| Formula | Space group | System | Method | Electron affinity χ [eV] |
|---|---|---|---|---|
| Na2PS3 | C2/m | (110) surface, 11.1 Å film | LAK | 1.83 |
| ordered AlAs0.5P0.5 | Pmc21 | (010) facet, 6.8 Å film | r2SCAN | 3.91 |